DFT results

| compound | case | functional | remark | stable charge state at the a-Si3N4 VBM [e] | most stable charge state when EF lies at the CBM of a-Si3N4 [e] |
|---|---|---|---|---|---|
| interstitial H near the interface of amorphous Al2O3 on amorphous Si3N4 | 2.3 Å into the amorphous Si3N4 from interface 2, bonded to 1 N at charge +1, bonded to 1 Al + 1 Si at charge -1 | r2SCAN meta-GGA | one site in one model; shallow levels aren't counted; its depth differs with its charge | 1 | -1 |